Simulation summary

rutile tin(IV) oxide (P4$_2$/mnm, no. 136), Sn$_{i}$ by r2SCAN with HSE06 band edges (remark: further charges may be stable) => E$_{CBM}$ - E(3+/2+) 0.12 eV, E(2+/+) - E$_{VBM}$ 2.74 eV
Ti$_2$CaO$_5$ (Pbam, no. 55), H$_{i}$ by DD-RSH-CAM => E$_{CBM}$ - E(+/0) 0.83 eV